Simulation summary

DFT (r2SCAN) predicts that the (001) surface of GdCoSi3 [I4mm] (ending in Gd over Si) has a work function Φ of 2.83 eV.

DFT (r2SCAN) gives the α″-Fe$_{8}$N (001) surface (top layer Fe, then 2 Fe) a work function Φ of 3.92 eV.

DFT (r2SCAN) gives the rhombohedral Ca$_{2}$Pd$_{3}$Ge (01$\bar{1}$2) surface [R$\bar{3}$m, no. 166] (top layer Ca, then 2 Pd) a work function Φ of 2.73 eV.

DFT (r2SCAN) gives the rhombohedral MgTi$_{2}$(PO$_{4}$)$_{3}$ (11$\bar{2}$6) surface [R$\bar{3}$c, no. 167] (top layer O (out of 4 O), then 2 O, O (out of P$_{2}$O), 2 Ti, PO$_{3}$, a half-occupied layer of Mg, 2 P (out of P$_{2}$O), 3 O (out of 4 O) and O) a work function Φ of 4.81 eV.

DFT (r2SCAN) predicts that the cubic PdAl$_{2}$ (100) surface [Fm$\bar{3}$m, no. 225] (top layer Pd, then 2 Al) has a work function Φ of 3.98 eV.

DFT (r2SCAN) gives the orthorhombic YCo$_{2}$In (100) surface [Pmma, no. 51] (top layer a half-occupied layer of Co, then YCoIn) a work function Φ of 3.87 eV.

DFT (r2SCAN) predicts that the (0001) surface of ScZrNi4Al2 [P-6m2] (ending in Sc over Ni) has a work function Φ of 2.51 eV.

DFT (r2SCAN) gives the tetragonal Ba$_{2}$PdO$_{2}$F$_{2}$ (103) surface [I4/mmm, no. 139] (top layer a half-occupied layer of O, then F) a work function Φ of 4.23 eV.

DFT (r2SCAN) gives the (10-10) surface of Sr2Mg17 [P63/mmc] (ending in 4 Mg over SrMg6) a work function Φ of 3.52 eV.

DFT (r2SCAN) predicts that the rhombohedral BiNi$_{2}$SnO$_{6}$ (01$\bar{1}$2) surface [R3, no. 146] (top layer 2 O, then BiSn) has a work function Φ of 4.58 eV.

r²SCAN+rVV10 predicts that the monoclinic Ag$_{2}$GeTe$_{3}$ (11$\bar{1}$) surface [Cc, no. 9] (top layer a half-occupied layer of Ag, then Te) has a work function Φ of 5.00 eV.

DFT (r2SCAN) gives the cubic Laves phase YNi$_{2}$ (111) surface (top layer Y, then 3 Ni) a work function Φ of 2.58 eV.